Calculated properties

At the hybrid DFT (HSE06) level, Na4Cl3Br [Immm] (with -0.75% equibiaxial strain applied parallel to (100)) shows a calculated widest gap near the Fermi level of 6.072 eV and a calculated gap between filled and empty levels of 6.072 eV.